Calculated properties

Crystal	Symmetry	System	Theory	Zero phonon line (hole capture at charge -1) [eV]	Relaxation energy (hole capture at charge -1) [eV]	Mean phonon energy (hole capture at charge -1) [meV]	Lower bound on the Huang Rhys factor (hole capture at charge -1)	Classical barrier to nonradiative capture (hole capture at charge -1) [eV]	Emission peak if radiative (hole capture at charge -1) [eV]
Mg2SeS	R-3m	Co on Mg's site	r²SCAN with HSE06 band edges	1.89	0.54	27	20.1	0.84	1.35